{"compound": "Ba2Ni7F18", "space_group": "P-1, triclinic", "method": "r²SCAN+U", "hole mass (at 11° from [110]) [m_e]": 9.3, "hole mass (at 18° from [1−10]) [m_e]": 24, "hole mass (at 15° from c) [m_e]": 49}